{"formula": "Al₂O₃ on the As-terminated (001) face of In₀.₅Ga₀.₅As", "case": "added S atom (bonded to 1 As at 2.39 Å, 1 Ga at 2.52 Å and 1 In at 2.54 Å; 1.3 Å into the In0.5Ga0.5As from the interface) at an As dangling bond (backed by one As, one Ga and one In) with S in place of the As (charge 0; 1.3 Å into the In0.5Ga0.5As from the interface) in a stack", "xc": "PBEsol ΔSCF on HSE06 geometries", "remark": "atoms' shifts narrowly missed their lab check; one small model of the interface; the alloy is an ordered stand-in", "core-level S 2p3/2 binding energy (from the valence band maximum of In0.5Ga0.5As, calibrated to one measured line) [eV]": 161.84}
{"formula": "bare cubic TaN(100), distorted", "case": "S atom (bonded to 2 H, and to Ta of the surface) of intact adsorbed H2S, coverage 0.65 per nm²", "xc": "RPBE ΔSCF on r2SCAN+rVV10 geometries", "remark": "its lab check passed, but had no case like this; the thin slab distorts; the surface is metastable, as it has a lower form; the slab is probably too thin, so it may be 0.4 eV off; at best metastable, as a reacted form is lower", "core-level S 2p3/2 binding energy (from the Fermi level, calibrated to one measured line) [eV]": 164.39}
{"formula": "bare TiN(100)", "case": "S atom (bonded to 2 O, and to Ti of the surface) of intact adsorbed SO2, coverage 0.86 per nm²", "xc": "r2SCAN ΔSCF on r2SCAN+rVV10 geometries", "remark": "its lab check passed, but had no case like this", "core-level S 2p3/2 binding energy (from the Fermi level, calibrated to one measured line) [eV]": 164.60}
{"formula": "bare zinc-blende ZnS(110)", "case": "surface S atom (bonded to 3 Zn, and to Mo of the adsorbate; 0.2 Å below the adsorbate-free surface's top heavy atom) beside intact adsorbed MoO2Cl2, at a coverage of 0.82/nm²", "xc": "r2SCAN ΔSCF on r2SCAN+rVV10 geometries", "remark": "its lab check passed, but had no case like this", "core-level S 2p3/2 binding energy (from the vacuum level of the adsorbate-free surface, calibrated to one measured line) [eV]": 167.53, "core-level S 2p3/2 binding-energy shift (relative to the substrate's own line) [eV]": 0.45, "initial-state part of the S 2p3/2 shift (relative to the substrate's own line) [eV]": 0.44, "final-state (screening) part of the S 2p3/2 shift (relative to the substrate's own line) [eV]": 0.01}
{"formula": "amorphous Al2O3 on amorphous In3GaZn2O8", "case": "added S atom (bonded to 3 O at 1.48 to 1.61 Å; 1.1 Å into the amorphous In3GaZn2O8 from the interface) at an O vacancy with added S (charge +6; 1.1 Å into the amorphous In3GaZn2O8 from the interface) in a stack", "xc": "HSE06 ΔSCF", "remark": "atoms' shifts narrowly missed their lab check; one small model of the interface; includes a wider rearrangement of the stack; an unsure alignment; atoms move off their sites; the passivant doesn't stay bonded at the defect", "core-level S 2p3/2 binding energy (from the valence band maximum of amorphous In3GaZn2O8, calibrated to one measured line) [eV]": 167.77}
{"formula": "α-cristobalite SiO₂ (101) with a trimethylsiloxy grafting density of 2.4 nm⁻² and a surface OH density of 2.4 nm⁻²", "case": "S atom (bonded to C and Si of the surface) of reacted atomic S (turned into CH3S (with CH3 from the slab, on Si)), at a coverage of 0.61/nm²", "xc": "r2SCAN ΔSCF on r2SCAN+rVV10 geometries", "remark": "its lab check passed, but had no case like this; one of several forms of this termination; other products may be lower", "core-level S 2p3/2 binding energy (from the vacuum level of the adsorbate-free surface, calibrated to one measured line) [eV]": 167.21}
{"formula": "fluorinated bixbyite Y₂O₃(111) slab with 3.1 bridge-site F atoms per nm² of surface", "case": "S atom (in C2H5S; bonded to C, and to 3 Y of the surface) of reacted EtSH (split into C2H5S (on Y) and H (on O)), at a coverage of 0.52/nm²", "xc": "HSE06 ΔSCF on r2SCAN+rVV10 geometries", "remark": "its lab check passed, but had no case like this; other products may be lower", "core-level S 2p3/2 binding energy (from the vacuum level of the adsorbate-free surface, calibrated to one measured line) [eV]": 166.14}
{"formula": "HfO₂/SiO₂ bilayer on (001) silicon", "case": "added S atom (bonded to 1 H at 1.34 Å and 1 Si at 2.13 Å with an angle of 97°; 0.4 Å into the amorphous SiO2 from the Si/SiO2 interface at the channel's upper face) at a Si dangling bond (backed by two Si and one O) with added SH (charge 0; at the Si/SiO2 interface at the channel's upper face) in a stack", "xc": "PBEsol ΔSCF on HSE06 geometries", "remark": "atoms' shifts narrowly missed their lab check; one small model of the interface", "core-level S 2p3/2 binding energy (from the valence band maximum of Si, calibrated to one measured line) [eV]": 162.23}
{"formula": "clean (0001) face of Al₂O₃ in the alpha phase", "case": "S atom (bonded to C, and to Al of the surface) of intact adsorbed COS, at a coverage of 0.73/nm²", "xc": "HSE06 ΔSCF on r2SCAN+rVV10 geometries", "remark": "its lab check passed, but had no case like this", "core-level S 2p3/2 binding energy (from the vacuum level of the adsorbate-free surface, calibrated to one measured line) [eV]": 168.15}
{"formula": "hydroxylated anatase TiO2(001), with 4.7 terminal OH per nm²", "case": "S atom (in CH3O3S; bonded to 3 O and C) of the adsorbed product of the step OH* + MeSO3H → O3SMe* + H2O, coverage 0.78 per nm²", "xc": "r2SCAN ΔSCF on r2SCAN+rVV10 geometries", "remark": "its lab check passed, but had no case like this; the real surface's full reconstruction is left out; the product may have lower forms", "core-level S 2p3/2 binding energy (from the vacuum level of the adsorbate-free surface, calibrated to one measured line) [eV]": 174.11}
{"formula": "HfO₂/SiO₂ on strained Si₀.₇₅Ge₀.₂₅(001) with the in-plane lattice constant of Si", "case": "added S atom (bonded to 1 Si at 2.03 Å; 1.8 Å into the amorphous SiO2 from the Si0.75Ge0.25/SiO2 interface at the channel's lower face) at a Si dangling bond (backed by two Ge and one O) with added S (charge -1; 0.9 Å into the amorphous SiO2 from the Si0.75Ge0.25/SiO2 interface at the channel's lower face) in a stack", "xc": "PBEsol ΔSCF on HSE06 geometries", "remark": "atoms' shifts narrowly missed their lab check; one small model of the interface; the alloy is an ordered stand-in", "core-level S 2p3/2 binding energy (from the valence band maximum of Si0.75Ge0.25, calibrated to one measured line) [eV]": 160.31}
{"formula": "hydroxylated monoclinic HfO₂ (-111) facet with 2.3 terminal OH and 2.3 μ-OH groups per nm²", "case": "S atom (in F3S; bonded to 3 F, and to O of the surface) of reacted SF4 (split into F3S (on O) and F (on Hf)), at a coverage of 0.76/nm²", "xc": "PBEsol ΔSCF on r2SCAN+rVV10 geometries", "remark": "its lab check passed, but had no case like this; other products may be lower; less sure, as electrons probably drifted into a level that the hole pulls down", "core-level S 2p3/2 binding energy (from the vacuum level of the adsorbate-free surface, calibrated to one measured line) [eV]": 173.91}
{"formula": "SH/H-terminated Ge(100)-(2×1) (one of each per dimer, all SH on the same side of the dimer row)", "case": "surface S atom (bonded to H and Ge, and to Hf of the adsorbate; level with the adsorbate-free surface's top heavy atom) beside the adsorbed product of the step S-H* + HfCl4 → S-HfCl3* + HCl, at a coverage of 0.78/nm²", "xc": "r2SCAN ΔSCF on r2SCAN+rVV10 geometries", "remark": "its lab check passed, but had no case like this; the product may have lower forms", "core-level S 2p3/2 binding energy (from the vacuum level of the adsorbate-free surface, calibrated to one measured line) [eV]": 167.95}
{"formula": "clean (110)-oriented GaAs surface", "case": "S atom (in SH; bonded to H, and to Ga of the surface) of the adsorbed product of the step H2S → SH* + H* (H2S dissociates at a bond to H), at a coverage of 0.74/nm²", "xc": "HSE06 ΔSCF on r2SCAN+rVV10 geometries", "remark": "its lab check passed, but had no case like this; the product may have lower forms", "core-level S 2p3/2 binding energy (from the vacuum level of the adsorbate-free surface, calibrated to one measured line) [eV]": 166.29}
{"formula": "clean C54-TiSi₂(001) slab", "case": "S atom (bonded to 2 Si and 2 Ti of the surface) of adsorbed atomic S, at a coverage of 0.64/nm²", "xc": "r2SCAN ΔSCF on r2SCAN+rVV10 geometries", "remark": "its lab check passed, but had no case like this; the thin slab distorts; the surface is metastable, as it has a lower form", "core-level S 2p3/2 binding energy (from the Fermi level, calibrated to one measured line) [eV]": 162.47}